crystal; space group; system; theory; remark; result
Ru2TiSb; I4/mmm; gap: HSE06; an index that was given by hand; with an index that was given by hand; "mask ΔBF between two pitches 5.5 nm; thickness giving an optical density (OD) of 3 at a wavelength of 193 nm 52 nm; dense-line contrast of the mask 97.5 %; film n at 193 nm 2.30; thin-film extinction coefficient (k) at λ = 193 nm 2.00"
Ga8Bi3Sb5; P-4; gap: HSE06; Meep, on r2SCAN+rVV10; -; "mask ΔBF between two pitches 15.5 nm; dense-line contrast of the mask 92.1 %"
VCoSi; Pnma; gap: own; Meep, on r2SCAN; -; "mask ΔBF between two pitches 5.9 nm; dense-line contrast of the mask 96.1 %"
CaIr4B4; P42/n; gap: HSE06; Meep, on PBEsol; -; "mask ΔBF between two pitches 6.3 nm; dense-line contrast of the mask 96.6 %"
ThOsSb3; Pbcm; gap: HSE06; Meep, on r2SCAN; -; "mask ΔBF between two pitches 8.1 nm; dense-line contrast of the mask 92.9 %"
CaBi6S4; P-3m1; gap: HSE06; Meep, on r2SCAN; -; "mask ΔBF between two pitches 14.2 nm; dense-line contrast of the mask 94.0 %"
CaYOs4; P63mc; gap: HSE06; Meep, on PBEsol; -; "mask ΔBF between two pitches 9.5 nm; dense-line contrast of the mask 93.3 %"
Hf2Ir4InSn; P4/mmm; gap: HSE06; Meep, on PBEsol; -; "mask ΔBF between two pitches 7.2 nm; dense-line contrast of the mask 93.3 %"
Ta3Bi; Pm-3n; gap: HSE06; an index that was given by hand; with an index that was given by hand; "mask ΔBF between two pitches 6.0 nm; thickness giving an optical density (OD) of 3 at a wavelength of 193 nm 55 nm; dense-line contrast of the mask 95.7 %; film n at 193 nm 1.84; thin-film extinction coefficient (k) at λ = 193 nm 1.95"
Sc2MgIr2Sb2; P-4m2; gap: HSE06; Meep, on r2SCAN with the gap of HSE06; -; "mask ΔBF between two pitches 6.8 nm; dense-line contrast of the mask 92.8 %"
ZnIn22SnO32; P-42m; gap: HSE06; Meep, on r2SCAN+rVV10; -; "mask ΔBF between two pitches 16.2 nm; dense-line contrast of the mask 99.9 %"
WNiB; Pnma; gap: HSE06; Meep, on r2SCAN; -; "mask ΔBF between two pitches 6.3 nm; dense-line contrast of the mask 94.4 %"
Pt6InSn; P4/mmm; gap: HSE06; Meep, on PBEsol; -; "mask ΔBF between two pitches 5.8 nm; dense-line contrast of the mask 96.9 %"
MoO3 (molybdic oxide); R3c; gap: HSE06; Meep, on r2SCAN+U with the gap of HSE06; -; "mask ΔBF between two pitches 9.6 nm; dense-line contrast of the mask 93.8 %"
Os4GaGe3; R3; gap: HSE06; an index that was given by hand; with an index that was given by hand; "mask ΔBF between two pitches 5.8 nm; thickness giving an optical density (OD) of 3 at a wavelength of 193 nm 40 nm; dense-line contrast of the mask 94.3 %; film n at 193 nm 2.20; thin-film extinction coefficient (k) at λ = 193 nm 2.60"
La2Pd11Ga3Th4O10; Cmcm; gap: HSE06; Meep, on r2SCAN; -; "mask ΔBF between two pitches 10.4 nm; dense-line contrast of the mask 100 %"